## BN (boron nitride) in F-43m, Si-vacancy pair (SiB–VN), charge 0, spin 1, about C3v symmetry, nucleus: B with 3 N at 1.54 to 1.56 Å and 1 Si at 2.18 Å, 2.18 Å from the atom with the most spin, mean of 3 alike
DFT-HSE06 results
remark: in a test radical the isotropic part was over 25% off the all-electron value
smallest-magnitude ¹¹B A-tensor principal component: 67.9 MHz
intermediate-magnitude principal value of the ¹¹B hyperfine tensor: 68.9 MHz
largest-magnitude principal value of the ¹¹B hyperfine tensor: 108 MHz
core-polarization contribution to the ¹¹B isotropic hyperfine coupling constant: -15.4 MHz

## 4H-carborundum, B-Mg pair (BSi–MgSi), 4H polytype, charge 0, spin 3/2, on the quasi-cubic site of Si and the quasi-cubic site of Si, about C1 symmetry, nucleus: B with 4 C at 1.67 to 1.77 Å, part of the defect, 1.67 Å from the atom with the most spin
DFT-HSE06 results
remark: the ground state is unsure; in a test radical the isotropic part was over 25% off the all-electron value
smallest-magnitude ¹¹B A-tensor principal component: -5.96 MHz
intermediate-magnitude principal value of the ¹¹B hyperfine tensor: -7.52 MHz
largest-magnitude principal value of the ¹¹B hyperfine tensor: -8.48 MHz
core-polarization contribution to the ¹¹B isotropic hyperfine coupling constant: -0.06 MHz